DFT results

1. MnCoB2(010) surface (Pmc21), 7.9-Å-thick slab: r2SCAN mean distance to the nearest neighbour 1.911 Å, distance between the film's outermost nuclei 6.879 Å, shortest distance between two atoms 1.638 Å
2. Nb2Co(101) surface (I4/mcm), 5.7-Å-thick slab: r2SCAN mean distance to the nearest neighbour 2.485 Å, distance between the film's outermost nuclei 4.236 Å, shortest distance between two atoms 2.432 Å
3. Ca3Mg2In3(010) surface (Immm), 12.3-Å-thick slab: r2SCAN mean distance to the nearest neighbour 3.125 Å, distance between the film's outermost nuclei 10.50 Å, shortest distance between two atoms 2.932 Å
4. InTe (I4/mcm), (101) surface, 10.8 Å film: PBEsol mean distance to the nearest neighbour 2.884 Å, distance between the film's outermost nuclei 8.998 Å, shortest distance between two atoms 2.675 Å
5. USeO5 (P21/m), two-dimensional structure, 2 layers thick: r²SCAN+D3(BJ) mean distance to the nearest neighbour 1.731 Å, height between the outermost atoms 8.679 Å, mean spacing of the layers 5.394 Å
6. CrRh5 (Cmmm), (010) surface, 5.6 Å film: r2SCAN mean distance to the nearest neighbour 2.602 Å, distance between the film's outermost nuclei 3.572 Å, shortest distance between two atoms 2.602 Å
7. Rh2InSn, thin (100)-oriented layer, ~9 Å thick ({110} of the parent cubic lattice), outermost In replaced by Mg: PBEsol mean distance to the nearest neighbour 2.682 Å, height between the outermost atoms 6.833 Å, distance from a replaced site to the nearest atom of the rest of the film 2.885 Å
8. Sn3As2S6(10-11) surface (P-3), 8.8-Å-thick slab: HSE06 mean distance to the nearest neighbour 2.365 Å, distance between the film's outermost nuclei 7.054 Å, shortest distance between two atoms 2.235 Å
9. Zr3IrRh2Zn3 (P-62m), (10-10) surface, 18.8 Å film: r2SCAN mean distance to the nearest neighbour 2.639 Å, distance between the film's outermost nuclei 16.91 Å, shortest distance between two atoms 2.579 Å
10. Mn2Ga5, (100) film, about 9 Å thick, with Sn for the outermost Ga: PBEsol mean distance to the nearest neighbour 2.549 Å, height between the outermost atoms 8.849 Å, distance from a replaced site to the nearest atom of the rest of the film 2.696 Å
11. Ti5MnPt6(001) surface (Immm), 11.8-Å-thick slab: r2SCAN (remark: doubtful) mean distance to the nearest neighbour 2.719 Å, distance between the film's outermost nuclei 10.28 Å, shortest distance between two atoms 2.646 Å
12. CaBe2N2(100) surface (I4/mcm), 5.5-Å-thick slab: HSE06 mean distance to the nearest neighbour 1.692 Å, distance between the film's outermost nuclei 4.205 Å, shortest distance between two atoms 1.499 Å
13. YTaN2O(010) surface (Pmc21), 10.9-Å-thick slab: HSE06 mean distance to the nearest neighbour 2.029 Å, distance between the film's outermost nuclei 9.938 Å, shortest distance between two atoms 1.886 Å
14. Ti4Ru5Si (P4/mmm), (110) surface, 8.6 Å film: r2SCAN mean distance to the nearest neighbour 2.542 Å, distance between the film's outermost nuclei 6.579 Å, shortest distance between two atoms 2.427 Å
15. Nb2IrSi2(100) surface (P4/mbm), 12.2-Å-thick slab: r2SCAN mean distance to the nearest neighbour 2.486 Å, distance between the film's outermost nuclei 11.22 Å, shortest distance between two atoms 2.334 Å
16. La2Pt3PdSn2(11-20) surface (P3m1), 11.5-Å-thick slab: r2SCAN mean distance to the nearest neighbour 2.782 Å, distance between the film's outermost nuclei 9.322 Å, shortest distance between two atoms 2.649 Å
17. AgCo2NiF8, thin (010)-oriented layer, about 10 Å thick, orientation given in the ordered crystal's axes, with bromine in place of the outermost fluorine: PBEsol mean distance to the nearest neighbour 2.043 Å, height between the outermost atoms 10.73 Å, distance from a replaced site to the nearest atom of the rest of the film 2.400 Å
18. Hf6MoAl(100) surface (I4/mmm), 11.3-Å-thick slab: r2SCAN mean distance to the nearest neighbour 2.861 Å, distance between the film's outermost nuclei 9.312 Å, shortest distance between two atoms 2.711 Å
19. Ir3Zn2 (R-3m), (10-11) surface, 9.4 Å film: PBEsol mean distance to the nearest neighbour 2.569 Å, distance between the film's outermost nuclei 8.732 Å, shortest distance between two atoms 2.534 Å
20. CeAgGe, thin (11-20)-oriented layer, thickness of about 9 Å, with substitution of the outermost Ce by Gd: PBEsol mean distance to the nearest neighbour 2.718 Å, height between the outermost atoms 6.946 Å, distance from a replaced site to the nearest atom of the rest of the film 2.961 Å
21. La4SnSe3(100) surface (I4/mmm), 15.4-Å-thick slab: r2SCAN mean distance to the nearest neighbour 3.055 Å, distance between the film's outermost nuclei 12.94 Å, shortest distance between two atoms 2.962 Å
22. HfZrN2O(100) surface (I4mm), 8.0-Å-thick slab: HSE06 mean distance to the nearest neighbour 1.998 Å, distance between the film's outermost nuclei 5.995 Å, shortest distance between two atoms 1.944 Å
23. Hf2Co2In, thin (100)-oriented layer, about 7 Å thick, orientation given in the ordered crystal's axes, with manganese in place of the outermost cobalt: PBEsol mean distance to the nearest neighbour 2.589 Å, height between the outermost atoms 5.914 Å, distance from a replaced site to the nearest atom of the rest of the film 2.734 Å
24. GdCrO4, (110) film, about 10 Å thick, with S for the outermost O: PBEsol mean distance to the nearest neighbour 1.860 Å, height between the outermost atoms 10.46 Å, distance from a replaced site to the nearest atom of the rest of the film 2.070 Å